First-principles data

r²SCAN predicts that Mo replacing Sc at the Σ = 11 (113)[1$\bar{1}$0] symmetrical tilt grain boundary in Cu3Au-type Al$_{3}$Sc (1.81 solutes per nm² of boundary) has a shortest Mo-Al distance of 2.64 Å, a shortest Mo-Sc distance of 2.92 Å, a Bader charge of the Mo solute of -1.79 e and an expansion normal to the boundary, relative to the clean one of -0.10 Å.